Computed values

Crystal, Symmetry, Case, Functional, Result
Ti-Fe-Rh-Al compound TiFeRhAl, P4_2/mmc, -, r2SCAN, mean atomic volume 13.0 Å³ per atom
molybdenum ruthenium boride (MoRuB4), P-6m2, (20-21) face, r2SCAN, γ_surf 2.80 J/m²